First-principles data

DFT (LDA) run on Sc-doped wurtzite GaN with Sc on 33.3% of cation sites, filling adjacent (0001) planes one after another, no applied stress or strain, modeled with a Ga₃₂Sc₁₆N₄₈ cell (remark: the same calculation in r2SCAN+rVV10 missed its lab check) finished: in-plane optical dielectric constant (perpendicular to c) = 6.26, high-frequency dielectric constant parallel to the c axis = 6.27